HfO2 (Pca21), P on O's site, on the 4a site with 3 Hf + 1 O neighbours at a mean 2.21 Å | HSE06 | d_min(P–Hf), q = -1: 2.36 angstrom | off-center distance of the P dopant, charge state -1: 0.58 angstrom